Q: What does PBEsol give for tetragonal Rh-Ti-Sn compound Rh2TiSn (I4/mmm)?
A: The formation energy per atom is -0.76 eV per atom.

Task: estimate the r2SCAN result for BaTa16Ru9 (P4/nmm) (remark: the magnetic order is undecided).
Answer: maximum atomic magnetic moment μ_max 0.23 μ_B, magnetisation μ_0M 0.02 T, Fermi-level spin polarization magnitude 31 % and energy of the lowest non-ferromagnetic order relative to the ferromagnetic state -3 meV per magnetic atom

Task: estimate the derived from HSE06, and from the study of self-trapping (r²SCAN, with the carrier's self-interaction removed), with any spin-orbit correction result for monoclinic Sc2NH2F5 (C2).
Answer: computed band gap (including any spin-orbit correction) minus the self-trapped hole level depth 2.86 eV

Q: What does r2SCAN give for rhombohedral Sn2Ga4Cu3Ni8Ge2 (R-3m)?
A: The magnetization M is 0.00 μ_B/atom.

Task: estimate the r2SCAN result for triclinic LiNb6O12 (lithium niobium oxide) (P-1).
Answer: bulk modulus B_0 216 GPa

Q: What does r2SCAN give for M'-TaYO4?
A: The magnetization M is 0.00 μ_B/atom.

Q: What does HSE06 give for hexagonal Al7C3N3 (P63mc)?
A: The computed VBM–CBM gap is 0.00 eV.

Task: estimate the r²SCAN+rVV10 result for Mg4TeSe3 (R3m).
Answer: shear elastic modulus 16 GPa and tensile modulus 43 GPa